Simulation summary

1. added V atom in a-Ti35Al15N50, starting positions at the largest voids, after relaxation, mean over sites: PBEsol on r2SCAN geometries (remark: the same calculation in r2SCAN missed its lab check; a learned potential made the glass; a lower path may be missing; other atoms move most in some hops; single hops understate the barrier to diffusion) barrier of the easiest single hop 1.67 eV, solution energy at the easiest hop's saddle (against bulk V) 1.59 eV
2. added Mg atom in a-W39Si23N38, starting positions at the largest voids, after relaxation, mean over sites: DFT (r2SCAN) (remark: this method missed its lab check; a learned potential made the glass; the glass settled further at some sites; a lower path may be missing; single hops understate the barrier to diffusion) barrier of the easiest single hop 2.01 eV, solution energy at the easiest hop's saddle (against bulk Mg) 0.85 eV
3. added Ge atom in a-TiB2, starting positions at the largest voids, after relaxation, mean over sites: DFT (r2SCAN) (remark: this method missed its lab check; a learned potential made the glass; other atoms move most in some hops; the glass settled further at some sites; some hops end in hardly any well; some hops don't start from their lowest state; single hops understate the barrier to diffusion) barrier of the easiest single hop 1.88 eV
4. an extra Be atom in amorphous Ta4N5, relaxed from the largest voids, mean over sites: PBEsol on r2SCAN geometries (remark: the same calculation in r2SCAN missed its lab check; a learned potential made the glass; single hops understate the barrier to diffusion) barrier of the easiest single hop 1.05 eV